thermal ALD of Rh on Rh(111) from [RhCl(CO)2]2, then SiH4 (doses: 10 Pa for 2 s then 100 Pa for 10 s, with 5 s purges) was studied in a mean-field microkinetic model on rev-vdW-DF2 (worse than guessing on published processes) (remark: this model missed its lab check; the model has no sink for the precursor's carbon, so any that stays limits growth; some by-products' volatility is assumed; no growth of Rh, with solid Si favoured; that may be false, as this functional puts deposition too far uphill), where its net areal density of Rh atoms added per cycle at 100 °C equals 0.14 atoms/nm².